Computed values

Calculations on I in an interstitial position in Ni (Fm3̄m) (spin-polarized FM, ground-state site, I chemical potential from the isolated I2 molecule) with PBEsol on rescaled RPBE geometries (remark: not checked against measurements; the lowest interstitial has a host atom off its site, which may take a high barrier to reach; in the undisturbed crystal it would dissolve less, bind to vacancies more strongly and perhaps move faster; the small cell strains the interstitial, raising its energy) yield a solution energy without ZPE correction of 6.58 eV and a dissolution energy with RPBE zero-point correction of 6.60 eV. With PBEsol on HSE06 geometries, we obtain for a defect pair of a substitutional Sb impurity and a substitutional Pt impurity in diamond cubic Si (charge 0, spin 1/2, about Cs symmetry, nucleus: Si with 4 Si at 2.35 to 2.37 Å, 5.94 Å from the atom with the most spin, mean of 2 alike) a spin density integrated over the atom's Voronoi cell of 0.020 electrons. Calculations on an In atom (bonded to 5 O; to 6 O without the defect; 2.47 Å from the defect) at an O vacancy holding one H (charge -1; as H on metal; the missing O was bonded to 2 In and 2 Zn; nearest metals Zn at 1.5 Å, In at 1.7 Å, Zn at 2.1 Å, In at 2.5 Å and In at 3.5 Å) in amorphous In-Ga-Zn oxide (In:Ga:Zn = 2:1:3) with r2SCAN meta-GGA (remark: such values missed their lab check, which had only other elements; a learned potential made the glass; it may ionize in a larger cell; metals trap two of the electrons, and in HSE06 such forms are almost never as stable as charge +1) yield a ¹¹⁵In NMR quadrupolar coupling parameter C_Q of 191 MHz and an electric-field-gradient (EFG) asymmetry η of 0.86. Calculations on the gas-phase protolysis TS, SiH₃N(CH₃)₂ + CH₃CH₂OH ⟶ SiH₂(N(CH₃)₂)(OCH₂CH₃) + H₂ (on the S = 0 spin surface) with ωB97X-D3(BJ) yield a breaking silicon–hydrogen bond distance of 1.78 Å, a MBO(Si–H) for the breaking bond of 0.52, a breaking hydrogen–oxygen bond distance of 1.13 Å, a MBO(H–O) for the breaking bond of 0.52, a r_Si–O (forming bond) of 1.86 Å and a Mayer bond order of the developing silicon–oxygen bond of 0.62. With rev-vdW-DF2, we obtain for CHCHCCCHCHCCH* on Rh(100) a d_min(C–Rh), adsorbate C to surface Rh of 1.99 Å and a length of the longest C-C bond within the adsorbed species of 1.46 Å. With PBEsol on r2SCAN geometries, we obtain for K migration by the vacancy mechanism in Nb4N3 (I4/mmm) (on Nb's site, paired with a vacancy of Nb, rich limits set by the pure elements or spontaneous vacancies, ignoring other compounds) (remark: the same calculation in r2SCAN missed its lab check; diffusion in real samples may be far faster) an activation energy of diffusion with equilibrium vacancies, Nb-rich of 5.66 eV and an activation energy of diffusion with equilibrium vacancies, N-rich of 3.62 eV. Calculations on an Ag adatom on Au(100) with DFT (PBEsol) (remark: the same calculation in r2SCAN+rVV10 missed its lab check on metal adatoms) yield an adsorption energy relative to the free atom (negative = bound) of -2.836 eV. With HSE06 hybrid DFT, we obtain for a defect pair of Y replacing Zr and Mg replacing Hf in ZrHfO₄ (Pc) (ordered phase of the alloy, minimum-energy defect configuration at each q) (remark: not checked against measurements) a shift of the defect formation energy on -1.5% hydrostatic volume change, q = -1, Fermi level pinned at the valence band maximum of 145 meV, a shift of the defect formation energy on +1.5% hydrostatic volume change, q = -1, Fermi level pinned at the valence band maximum of -158 meV, a strain-induced shift in formation energy under -2% in-plane biaxial strain on (001), q = -1, E_F = E_VBM of 189 meV, a strain-induced shift in formation energy under +2% in-plane biaxial strain on (001), q = -1, E_F = E_VBM of -317 meV, a change in defect formation energy at -1% strain under uniaxial stress along [100], charge state -1, Fermi level at the VBM of -15 meV and a change in defect formation energy at +1% strain under uniaxial stress along [100], charge state -1, Fermi level at the VBM of 1 meV. Calculations on chlorine substituting for oxygen in amorphous indium gallium zinc oxide (In:Ga:Zn = 1:2:1) (site mean) with DD-PBE0 (remark: a learned potential made the glass; not checked against measurements; a lower hop is often missed; one hop doesn't show how mobile it is) yield a lowest single-hop migration barrier of Cl, charge +1 of 2.16 eV. With DFT (PBEsol), we obtain for the band of the O-H stretch of OH bonded to Hf (the lower in wavenumber of 2 such; one mode per cell) at the reacting site after the step Hf-O-H* + SiMe3(NMe2) → Hf-O-SiMe3* + HNMe2 (earlier: HfCl4 binds at O-H and loses Cl as HCl, then H2O replaces the grafted group's Cl with OH, releasing HCl (three times)) on SiO₂(101) (α-cristobalite, 4.9 single silanols/nm²) (in-plane cell area of 1.6 nm²) (remark: not checked against measurements; another conformer than in r2SCAN+rVV10; a dipole slope is far from the other methods'; the product may have lower forms; rough, from few k-points) a sum of the two in-plane components of the infrared intensity per cell of 37 km/mol. With HSE06 hybrid DFT, we obtain for Ca on Al's site next to Ti on Al's site in wurtzite AlN (P63mc) (in its lowest form at each charge) (remark: its two charges lie on unlike sites or axes; not checked against measurements) a Fermi level above E_V at which the stable charge state changes between +1 and 0, for a hydrostatic volume change of -1.5% of 0.545 eV, a Fermi level above E_V at which the stable charge state changes between +1 and 0, for a hydrostatic volume change of +1.5% of 0.545 eV, a (+1/0) charge transition level above the VBM at -2% biaxial strain in the (001) plane of 0.767 eV, a (+1/0) charge transition level above the VBM at +2% biaxial strain in the (001) plane of 0.327 eV, a (+1/0) charge transition level above the VBM at -1% strain under uniaxial stress along [100], most favorable defect orientation of 0.589 eV and a (+1/0) charge transition level above the VBM at +1% strain under uniaxial stress along [100], most favorable defect orientation of 0.513 eV. With HSE06 on r2SCAN+rVV10 geometries, we obtain for polar ZrO₂ (Pca2_1, No. 29) with 12.5% overall cation-site Al occupancy built up by successively filling adjacent cation layers parallel to the bc plane and 3.12% of the O positions left empty to compensate (polarization flipped uniformly in a stress-free Zr₂₈Al₄O₆₂ cell, Pbcm route with oxygen moving to the other side of the cation planes) (remark: not checked against measurements; the polar phase is strongly distorted) a polarisation switching barrier of 221.5 meV per formula unit.